DFT results

LAK on r²SCAN geometries run on amorphous InGaZnO4 of low density (5.24 g/cm³), O atom (neighbours Zn at 2.12 Å (which has 4 O), In at 2.12 Å (5 O), In at 2.16 Å (3 O), Zn at 2.27 Å (4 O); 2.98 Å from the defect) at an O vacancy holding one H (charge 0; as H on metal; the missing O was bonded to 1 In, 1 Ga and 1 Zn; nearest metals In at 1.5 Å, Ga at 1.8 Å, Zn at 2.2 Å, Zn at 3.4 Å and Zn at 3.5 Å) (remark: a learned potential made the glass; this form is never the stable one in HSE06) finished: Ns↑ − Ns↓ in the atom's PAW sphere = 0.006 electrons, p-electron spin moment of the atom within its PAW sphere = 0.039 electrons